Simulation summary

crystal; symmetry; case; functional; remark; result
Ga–N bond cleavage in GaCl2(H2O)-NHGa(OH)2(H2O) (a cluster model of GaN) by HF in aqueous solution; -; extra explicit waters: 3, etchant: 1 M, path: new group binds to the metal first; r2SCAN-D4/SMD//B3LYP-D4; "this method missed its lab check; the change with temperature is unreliable; the metal has fewer neighbors than in many solids, so may react far more easily than its film; the metal may hold too few waters; ωB97M-V's barriers on metals are below measured ones; forms with a further bridge, which can be much lower, were left out"; log10 of the per-bond transition state theory rate in s⁻¹ at 80 °C in 1 M etchant 4.1
4H-silicon carbide; -; technetium at the silicon position (Tc_Si), 4H polytype, charge 0, spin 1/2, on the quasi-cubic site of Si, about C1 symmetry, nucleus: Si with 4 C at 1.88 to 1.89 Å, 3.09 Å from the atom with the most spin, mean of 2 alike; PBEsol on HSE06 geometries; -; local spin population from Voronoi analysis 0.018 electrons
V_O near the a-SiO2/1L-MoS2 interface; -; 4.5 Å into the amorphous SiO2 from interface 1, total charge 0, reaction: Si-Si + H2 → Si-H + H-Si; HISS; "one path at one site in one model; may include a change elsewhere in the stack; not checked against measurements"; "ΔE‡ (forward) 2.87 eV; reverse barrier 3.13 eV; ΔE = E_final − E_initial -0.26 eV"
α-cristobalite SiO2(101) surface with 4.9 single silanol groups per nm²; -; "band of the C-H stretch of CH2 bonded to two C (the higher in wavenumber of 2 such; one mode per cell) at the reacting site after the step Ru(chd)(CO)3 → Ru(chd)(CO)2* + CO (chd = 1,3-cyclohexadiene), 1.6 nm² surface cell"; r2SCAN+rVV10; "such values missed their lab check in r2SCAN+rVV10; the product may have lower forms"; "harmonic vibrational wavenumber ν̃ 3047 cm^-1; ν_anh (Morse estimate) 2912 cm^-1; harmonic frequency with H replaced by D 2255 cm^-1"
Ni2Al3; P-3m1, #164; vacancy-mediated migration of yttrium, on the Al sublattice, in a pair with one Al vacancy; r²SCAN; this method missed its lab check; Q at fixed vacancy concentration 0.48 eV
a-InGaZnO4 (cooling rate 3 K/ps); -; In atom (bonded to 6 O at 2.09 to 2.33 Å), melt-quench model no. 6, without defects; HSE06 on r2SCAN geometries; "such values missed their lab check, which had only other elements; a learned potential made the glass"; C_Q(¹¹⁵In) 230 MHz
bare MgO(100); -; band of the symmetric C-H stretch of CH3 bonded to Mg and Si (one mode per cell) at the reacting site after the step SiMe3(NMe2) → SiMe3* + NMe2*, 1.4 nm² cell; r2SCAN+rVV10; "not checked against measurements; the product may have lower forms"; out-of-plane IR intensity per cell 0.5 km/mol
gas-phase oxidative addition of SiH4 to Ir(CH2CHCH2)(CO)3 to form IrH(CH2CHCH2)(SiH3)(CO)3; -; -; PW6B95-D3(BJ)//ωB97X-D3(BJ); the same calculation in ωB97M-V missed its lab check on transition metals' reaction enthalpies; ΔH_rxn at 298 K -29.9 kJ mol⁻¹
amorphous Ga2O3; -; O atom (bonded to 3 Ga at 1.86 to 1.90 Å) (the 3rd highest in coupling of 4 such), defect-free, quenched sample 7; HSE06 on r2SCAN geometries; "such values missed their lab check; a learned potential made the glass"; nuclear quadrupole coupling constant C_Q of ¹⁷O 6.02 MHz
SiO2 on Si0.75Ge0.25(110) strained to Si; -; "Si atom (bonded to 3 O at 1.58 to 1.62 Å and 1 Cl at 2.00 Å; bonded to the added Cl; 4.2 Å into the amorphous SiO2 from the interface) at a Si dangling bond (backed by three O) with added Cl (charge 0; 4.6 Å into the amorphous SiO2 from the interface) in a stack"; HSE06 ΔSCF; "atoms' shifts narrowly missed their lab check; one small model of the interface; the frozen core made Si's shifts 12% too large in test molecules"; Si 2p BE shift vs. the same atom without the defect 0.55 eV
inverse spinel zinc orthostannate; P4122, #91; nitrogen interstitial (N_i); r2SCAN with HSE06 band edges; "a lower state may be missing; an unsure finite-size correction; the host's gap may be too narrow"; "(2+/3+) triple donor level above the valence band 0.93 eV; (2+/3+) triple donor level below the conduction band 2.34 eV"
gas-phase oxidative addition of SiH2Cl2 to Mo(C6H6)(CO)2 to form MoH(SiHCl2)(C6H6)(CO)2; -; -; ωB97X-D3(BJ); the bond is only partly broken in the product; Hirshfeld charge at the Mo center of the product 0.21 e
regular Si-N bond near the Si3N4/Si(001) interface; -; 1.8 Å into the amorphous Si3N4 from interface 1, total charge 0, reaction: among the atoms of Si-N + H2, a step that breaks H-H and forms Si-H, Si-H and N-H; RPBE + transition-state theory with a kT/h prefactor; "one path at one site in one model; a more direct path may be much lower; not checked against measurements"; "log10 of the ZPE-corrected forward rate constant in s⁻¹ at 125 °C -5.9; log10 of the ZPE-corrected forward rate constant in s⁻¹ at 400 °C 2.0; log10 of the ZPE-corrected reverse rate constant in s⁻¹ at 125 °C 9.3; log10 of the ZPE-corrected reverse rate constant in s⁻¹ at 400 °C 11.0"
reactant complex of the gas-phase ligand exchange MoH2(EtCp)2 + AlCl3 → MoH(EtCp)2Cl + AlHCl2; -; singlet state; ωB97X-D3(BJ); -; "Mo-H bond length (bond that breaks during the reaction) 1.68 Å; Mayer bond order for the molybdenum–hydrogen bond that undergoes cleavage in the reaction 0.71; Al-Cl bond length (bond that breaks during the reaction) 2.16 Å; Mayer bond order for the aluminum–chlorine bond that undergoes cleavage in the reaction 1.04; distance between the Mo and Cl atoms that become bonded in the reaction 4.03 Å; Mo–Cl Mayer BO (bond made in the reaction) 0.00"
reaction Ti(CH3)2Cp2* → Ti(CH3)2(Cp)* + (Cp)* on Si-terminated TiSi(210) (axes b < c < a); -; -; rev-vdW-DF2; "this method missed its lab check; DFT didn't follow the whole path; the saddle is mainly another motion than the bond's breaking"; "ETS − EIS, with the adsorbed reactant as initial state 1.27 eV; energy of the activated complex relative to the reactant in the gas phase 0.19 eV"
dissociation of adsorbed cyclo[C(CH2)CHCHCHCH] into cyclo[C(CH)CHCHCHCH]* and H* on Rh(100); -; -; harmonic transition-state theory on rev-vdW-DF2; this method missed its lab check on barriers; "log₁₀ of the forward rate constant kf (s⁻¹) at 200 °C 5.6; log₁₀ of the forward rate constant kf (s⁻¹) at 300 °C 6.9; log₁₀ of the forward rate constant kf (s⁻¹) at 400 °C 7.8; log10 of the backward rate constant in site⁻¹ s⁻¹ at 300 °C and unit coverages 7.9; log10 of the reactive sticking coefficient at 300 °C 0.0"
F at the Σ9 (114)[1-10] symmetric tilt grain boundary in fcc Ir; -; substituting for Ir, 0.8 solute atoms per nm²; LAK + Landauer transport; "the same calculation in r2SCAN missed its lab check on pure metals' clean boundaries; a lower structure may exist; may not be converged"; "impurity-induced excess boundary resistance (resistance × area) 0.001 fΩ m²; specific resistance 0.571 fΩ m²; mean electron reflection probability 53.5 %; specific Landauer conductance (per unit area) 0.9364 ×10¹⁵ S/m²"
amorphous In-Ga oxide (In:Ga = 1:1); -; "In atom (bonded to 6 O; to 5 O without the defect; 3.73 Å from the defect) at interstitial H (charge -1; as a hydroxyl; nearest metals Ga at 2.6 Å, In at 2.6 Å, In at 2.6 Å, Ga at 3.1 Å and In at 3.2 Å)"; r²SCAN; "such values missed their lab check, which had only other elements; a learned potential made the glass; it may ionize in a larger cell; metals trap two of the electrons, and in HSE06 such forms are almost never as stable as charge +1; includes a lasting rearrangement of the glass"; "C_Q(¹¹⁵In) 386 MHz; electric field gradient asymmetry parameter 0.72"
single interstitial Nb atom in a-Ta75Si25; -; inserted into the largest voids, then relaxed, average over sites; r²SCAN; a learned potential made the glass; "QB(Nb) at the TS of the lowest-Ea hop 0.20 e; Bader volume of Nb at the saddle point of the lowest-barrier hop 16.3 Å3; μ(Nb) at the saddle point, lowest-barrier hop 0 μB; shortest interatomic distance to Nb at the saddle point of the minimum-barrier jump 2.52 Å"
Ti-alloyed polar Pca2₁ Hf0.25Zr0.75O2 with Ti on 6.25% of cation sites; -; unstressed, one Zr23Hf7Ti2O64 special quasi-random structure, single-domain, long axis labelled 1, positive 3 along the polarization relative to the fluorite parent phase; LDA; not checked against measurements; "piezoelectric strain constant d33 -3.2 pm/V; piezoelectric strain constant d31 -2.1 pm/V; piezoelectric strain constant d32 -2.8 pm/V; piezoelectric strain constant d15 -3.2 pm/V; piezoelectric strain constant d24 9.4 pm/V; clamped-film piezoelectric coefficient d33,f along c -4.80 pm/V"
Si3N4 on the polar faces of Al0.25Ga0.75N; -; "Si atom (bonded to 1 H at 1.42 Å and 3 N at 1.76 to 1.79 Å; 2.7 Å from the defect's centre; 2.2 Å into the amorphous Si3N4 from the interface at the metal face (0001) of Al0.25Ga0.75N) at interstitial H (charge -1; 0.9 Å into the amorphous Si3N4 from the interface at the metal face (0001) of Al0.25Ga0.75N) in a stack"; HSE06; "one small model of the interface; a bond of the stack has broken"; IAO partial charge on Si in the ground state 1.21 e
polar o-phase (Pca21) ZrO2 (101) film with 8 layers of metal ions and vacuum on both sides; -; polar axis [001], (1×2) surface cell of 74 Å² with 3 × (F⁻ adsorbed on the P+ surface, F substituted for O on the P− surface); LDA on r2SCAN+rVV10 geometries; not checked against measurements; vacuum level step across the film (positive-polarization side minus negative-polarization side) 0.11 eV
the reaction W((CH3)3CN)2(N(CH3)2)2(g) + 5/2 SiH3Cl(g) → WSi2(s) + 2 CH3C(CH2)CH3(g) + 2 CH3NCH2(g) + 1/2 SiCl2(g) + 2 H2(g) + 3/2 HCl(g) + 2 NH3(g); -; -; RPBE//rev-vdW-DF2; this method missed its lab check, putting depositions too far uphill; "ΔEel for the reaction 2.12 eV; reaction Gibbs energy at 200 °C with all gaseous species at partial pressures of 1 bar -2.58 eV; reaction Gibbs energy at 300 °C with all gaseous species at partial pressures of 1 bar -3.49 eV; reaction Gibbs energy at 400 °C with all gaseous species at partial pressures of 1 bar -4.41 eV"
HfO2 (polar orthorhombic, No. 29) doped with Al and Nb on 6.25% and 6.25% of the cation sites respectively; -; (001) layer under equibiaxial strain of -2%, one Hf28Al2Nb2O64 special quasi-random cell, domain-wall-free switching through Pbcm with oxygen displaced across the cation layers; HSE06 on r2SCAN+rVV10 geometries; not checked against measurements; energy barrier to polarisation reversal, ΔEb 158.8 meV per formula unit
CoCp2 adsorbed on hydroxylated wurtzite ZnO(0001), with 5.6 bridging OH per nm²; -; molecular adsorption, coverage 0.92 nm⁻²; r2SCAN+rVV10; "the slab has an unscreened polarization field; at best metastable, as a reacted form is lower in r2SCAN+rVV10"; "Bader net charge on the adsorbed molecule or its fragments -0.02 e; vacuum-level change caused by the adsorbate -0.05 eV; absolute net spin population of the adsorbate from Hirshfeld analysis 0.99 μB"
transfer of BiBr3 from the crystal to the gas phase; -; layered form in space group C2/m, primitive cell containing 2 formula units; rev-vdW-DF2; this method missed its lab check on differences between like compounds; zero-point energy change on sublimation -1.3 kJ mol⁻¹
SiH3N(CH3)2 adsorbed on Si-terminated tetragonal MoSi2(112) precovered with 8.1 CO per nm²; -; supercell area of 1.24 nm²; rev-vdW-DF2; "this method missed its lab check on clean surfaces; the surface itself rearranges; the layer rearranges into a lower form than its reference; the layer has a lower arrangement that the search missed; may include a further rebuilding of the surface; it binds differently on the clean surface"; coverage-induced change in adsorption energy from the clean surface (positive if weaker) 0.88 eV
AlI4(a) → AlI3(a) + I(a) on the Al-terminated (110) face of Al3Ti; -; -; RPBE//rev-vdW-DF2; "this method puts whole depositions too far uphill; a pose with a barely broken bond is lower"; reaction energy at infinite separation of the adsorbed species -0.86 eV
β-silicon nitride; -; germanium–carbon complex (Ge_Si–C_Si), overall spin moment 1 μB when the defect charge is -1, 0 μB when it is -2; HSE06; such energies were too low in their lab check; "vertical optical emission energy, conduction band to defect, charge -1 before capture 0.21 eV; E_opt (vertical), electron photoionization to the conduction band from charge -2 3.44 eV; vertical PL energy, valence band hole captured by the defect at q = -2 2.33 eV; vertical photoionisation energy for hole release from charge state -1 5.56 eV"
antiferrodistortive strontium titanate; -; rhenium at the titanium position (Re_Ti), charge +2, spin 1/2, about C1 symmetry, nucleus: Sr with 12 O at 2.64 to 2.94 Å, 3.43 Å from the atom with the most spin; DD-PBE0 on HSE06 geometries; "some of the distortion may be the host's own; the isotropic part lacks core polarization"; "strontium-87 Fermi-contact hyperfine coupling -0.58 MHz; axial part (A∥ − A_iso)/2 of the ⁸⁷Sr hyperfine interaction -0.13 MHz"
interstitial hydrogen in amorphous tin zinc oxide (Sn:Zn = 2:1); -; mean across sites; HISS; "a learned potential made the glass; not checked against measurements"; E_CBM − ε(+1/-1) (hydride only for q = -1) -0.83 eV
substitutional S on the Cu site at the coincidence-site interface of Al-terminated θ-CuAl2(001) and O-terminated α-quartz SiO2(0001); -; substitutional on Cu (1.2 Å from the interface plane, one solute per 1.08 nm²), 3:5 commensurate cells, misorientation 15°, SiO2 strains 3.5% and -0.4%; r²SCAN; "not checked against measurements; an idealized interface, with no sites tried inside the SiO2; the partner has distorted; the solute relaxes over 1 Å off that site"; segregation energy from its most stable form, off the lattice sites beside an empty Cu site, in bulk CuAl2 (negative if bound) -2.01 eV